Formula, Space group, System, Theory, Remark, Result
HfMnAu6, C2/m, +3.6% uniaxial strain along [010], OFR2, -, density of states within about 0.2 eV of the Fermi level 0.399 states/eV per atom; spin polarisation near the Fermi level -9.70 %; largest spin moment on one atom 4.111 μB
Ru4Co2PdNi, Amm2, -, N12, -, density of states within about 0.2 eV of the Fermi level 1.401 states/eV per atom; spin polarisation near the Fermi level -5.68 %; largest spin moment on one atom 1.129 μB
Co3Zn4, R-3m, -, LDA, "doubtful: the cells may differ in a second way, such as a distortion that only some of them made, so their differences needn't come from the stated change", density of states within about 0.2 eV of the Fermi level 1.122 states/eV per atom
Mg2Ti4CN, P-3m1, -, r2SCAN-L, -, density of states within about 0.2 eV of the Fermi level 0.659 states/eV per atom
WCr4Mo2, R-3m, -, LDA, -, density of states within about 0.2 eV of the Fermi level 0.709 states/eV per atom
Fe4CoPd2Ni, I4/mmm, -1.2% biaxial strain parallel to (001), LDA, -, density of states within about 0.2 eV of the Fermi level 0.983 states/eV per atom; spin polarisation near the Fermi level -20.22 %; largest spin moment on one atom 2.543 μB; magnetocrystalline anisotropy (positive for an easy axis) 0.047 meV/atom; magnetocrystalline anisotropy per volume (positive for an easy axis) 0.653 MJ/m³; orbital moment of the most magnetic element 0.061 μB
Al2B3As3Sb2, Imm2, +1% uniaxial strain parallel to [010], GGA-PBEsol, -, "density of states within about 0.2 eV of the Fermi level 0.223 states/eV per atom; energy relative to the unstrained cell 0.641 meV/atom; uniaxial stress, positive in tension 0.982 GPa"
Tl2AsGeH, P21/m, -, rev-vdW-DF2, -, density of states within about 0.2 eV of the Fermi level 0.210 states/eV per atom